[r2SCAN meta-GGA] TiLaP₂O₈ (No. 5): largest atomic spin magnetic moment = 0.745 Bohr magnetons
[DFT (PBEsol)] (101̄0)-oriented AlInAg₂Sc₄ surface (No. 166), 5.6 Å thick: work function Φ = 3.66 eV
[DFT-LDA] (112̄0)-oriented BiSnIn₂Au surface (No. 156), 9.0 Å thick (remark: doubtful): average DOS within approximately ±0.2 eV of the Fermi level = 0.392 states/eV per atom
[r2SCAN meta-GGA] CsTe (Pbam), Ba substituting for Cs, 25% Ba: cell length a = 6.274 Å, lattice constant b = 11.84 Å, lattice parameter c = 4.787 Å, average nearest-neighbor distance at the 11-coordinate dopant site = 3.929 Å, change in average atomic volume = -3.987 %
[r2SCAN meta-GGA] (010)-oriented Sc₄BBr₃Cl₂ surface (No. 12), 7.2 Å thick: surface energy = 0.93 J/m2
[HSE06 hybrid DFT] ZrTaAlC (P63mc): calculated energy band gap = 0.00 eV
[HSE12s+SOC] TaRuRhGe (I-4m2), (100) surface, 4.0 Å film: work function Φ = 4.34 eV
[rev-vdW-DF2] SnAsSe3 (R3m), sheet, 1 layer: ΔH_f = -0.17 eV per atom
[r2SCAN meta-GGA] (112̄0)-oriented Sn₂Rh₄YCa surface (No. 187), 6.7 Å thick: surface energy = 1.31 J/m2
[DFT (PBEsol)] Hf3ZrO8 (Pm), neutral Zr vacancy, 48-atom cell (remark: doubtful: the moment doesn't fit the electron count, so bands are partly filled on this k-mesh): total spin moment m_s of the cell = 3.886 Bohr magnetons, largest atomic spin magnetic moment = 0.658 Bohr magnetons
[HSE06 hybrid DFT] InCu₆O₈ (No. 139), N_O defect, sublattice concentration 1/16: average DOS within approximately ±0.4 eV of the Fermi level = 0.315 states/eV per atom
[r2SCAN meta-GGA] Ni₃Ba₂NaO₆ (No. 69), V_Ba⁰ defect (8-fold site), 24 atoms/cell: calculated widest band gap in the vicinity of the Fermi level = 0.862 eV, calculated occupied-unoccupied gap = 0.124 eV
[HSE06 hybrid DFT] (112̄0)-oriented SnPbK₂As₂ surface (No. 156), 6.3 Å thick: calculated energy band gap = 0.94 eV
[HISS] (010)-oriented BiSb₃Te₆ surface (No. 11), 6.4 Å thick: VBM depth below vacuum = 4.60 eV
[OFR2] InSr₅Ge₂ (No. 69), Pb_In defect, sublattice concentration 1/4: average DOS within approximately ±0.4 eV of the Fermi level = 0.704 states/eV per atom
[HSE06 hybrid DFT] SrGeTeO6 (P312): ΔH_f = -1.90 eV per atom